DFT results

1. PPtY (P6_3/mmc): r²SCAN DOS at the Fermi level 0.32 per eV per atom
2. Cu5InPd6 (Cmmm): r²SCAN Pd 4d orbital occupancy per atom 9.5, centre of gravity of the occupied Pd 4d states with respect to the Fermi energy -2.80 eV, Cu 3d orbital occupancy per atom 9.8, centre of gravity of the occupied Cu 3d states with respect to the Fermi energy -2.11 eV, In 5s orbital occupancy per atom 1.1, centre of gravity of the occupied In 5s states with respect to the Fermi energy -6.46 eV
3. La2Rb2S6Ti (C2/m): r²SCAN+rVV10 hole effective mass along the b axis 1.2 m_e, mh* along a 2.3 m_e, hole effective mass perpendicular to the ab plane 14 m_e
4. Rh2SnZn (Fm-3m): r²SCAN Rh 4d orbital occupancy per atom 8.6, centre of gravity of the occupied Rh 4d states with respect to the Fermi energy -3.00 eV, Zn 3d orbital occupancy per atom 10, centre of gravity of the occupied Zn 3d states with respect to the Fermi energy -7.84 eV, Sn 5s orbital occupancy per atom 1.3, centre of gravity of the occupied Sn 5s states with respect to the Fermi energy -9.19 eV